Calculated properties

Si–O bond cleavage in SiH(OSiH3)2–OSiH3 (hydrogen silsesquioxane cluster model) by HF with H3O⁺ in aqueous solution, with 3 extra water molecules treated explicitly, 1 mol L⁻¹ preassembled etchant, via an associative pathway
functional: ωB97M-V/C-PCM//B3LYP-D4
remark: this method missed its lab check; in ωB97M-V/SMD it lies below a neighboring minimum, so is no barrier from that side
ΔG_TS2 relative to the free reactants (Si-O breaking, T = 25 °C): 52.4 kJ mol⁻¹

dissociation step *Al(CH2CHCH2)(CH3)2 → *Al(CH3)2 + *CH2CHCH2 on the (110) facet of IrAl terminated by both Al and Ir
functional: rev-vdW-DF2
remark: this method missed its lab check
energy barrier for the surface reaction from the adsorbed initial state: 0.43 eV
transition-state level on the energy profile, with the gas-phase reactant as zero: -2.39 eV

Σ59 (553)[1-10] symmetric tilt grain boundary in rock-salt MgO
functional: HSE06
remark: not checked against measurements
work of separation (W_sep): 2.75 J m-2

single NH3 molecule interacting with a perfect freestanding hexagonal SiO2 bilayer, TS geometry for crossing the membrane
functional: r²SCAN+rVV10
frozen-sheet ν̃_harm of the highest guest mode: 3649 cm⁻¹
2nd highest harmonic wavenumber of the guest with the sheet frozen: 3625 cm⁻¹
fixed-sheet ν̃_harm of the 3rd highest guest mode: 3529 cm⁻¹
4th highest harmonic vibrational frequency of the guest with the sheet fixed: 1701 cm⁻¹
5th highest harmonic vibrational frequency of the guest with the sheet fixed: 1666 cm⁻¹
6th highest harmonic vibrational frequency of the guest with the sheet fixed: 1160 cm⁻¹